Simulation summary

Compound	Space group	System	Method	Remark	Hole conductivity effective mass (directional harmonic mean) [m_e]
Cd<sub>5</sub>HgS<sub>3</sub>Te<sub>3</sub>	Cm	+0.8% (001) biaxial strain	GGA-PBEsol	doubtful: the gap is so narrow that the bands may be inverted	0.124